Simulation summary

Formula  Space group  Theory  Result
NbMn2Pd9  P4/mmm  DFT-r2SCAN  volume 15.0 Å³/atom
Pd6In2Te  P-62m  DFT-r2SCAN  formation energy -0.44 eV/atom
Zn2CoWO6  R3  r2SCAN+U  distance to the next valence band of its spin 0.18 eV
HfZr5  P-62m  DFT-r2SCAN  absorption of a small sphere in water (400 to 700 nm) 11 μm²/μm³; absorption of a small sphere in water (700 to 1350 nm) 3.7 μm²/μm³